Simulation summary

| Compound | Space group | System | Theory | Remark | Result |
|---|---|---|---|---|---|
| Au8S | F-43m | at 4 GPa | PBEsol | - | density of states within about 0.2 eV of the Fermi level 0.136 states/eV per atom |
| Ge2Pb3C3Sn2 | R3m | - | SevenNet-l3i5 (machine-learned potential) | doubtful: it relaxed to a cell whose proportions differ from the given one's by over 8% | formation energy 0.9 eV/atom |